DFT-PBEsol gives a free-standing 0.79 nm thick (0001) film of Co [P63/mmc] (4 atomic layers, with 9.6 F atoms/nm² adsorbed in an ordered layer on the top face, 300 K, current along [1-100]) (remark: not checked against measurements; a lower magnetic state may have been missed) a ballistic conductance per width of 11.1 G₀/nm, a ballistic conductance per cross-sectional area of 1.08 ×10¹⁵ S/m², a ratio to the bulk's ballistic conductance per area of 0.997, a ratio to the bulk's conductivity (at the same constant relaxation time) of 0.957, a share of the ballistic conductance in the majority spin channel of 41 % and a ratio to the clean film's ballistic conductance (along the same crystal direction) of 0.900.